Computed values

We ran r²SCAN on an H atom (neighbours Ga at 1.61 Å (which has 4 O); nearest O at 2.49 and 2.54 Å) at an O vacancy holding two H (charge +2; as one H on metal and a hydroxyl; the missing O was bonded to 3 Ga; nearest metals Ga at 1.6 Å, Ga at 2.1 Å, Ga at 2.7 Å, Ga at 2.9 Å and In at 3.4 Å) in a-InGaZnO4 (cooling rate 3 K/ps) (remark: such values missed their lab check, which had only other elements; a learned potential made the glass; includes a lasting rearrangement of the glass) and found that its quadrupole coupling C_Q of ²H is 0.057 MHz and its field-gradient asymmetry η is 0.24.